gaseous PtBr4⁺, quartet, cation of: platinum tetrabromide | ωB97X-D3(BJ) (remark: a ground state's spin is unsure) | min. Pt-Br distance (centre to ligand) 2.333 Å | maximum Pt–Br distance (central atom to ligand) 2.392 Å | narrowest Br–Pt–Br angle 71 ° | maximum Br-Pt-Br angle 169 °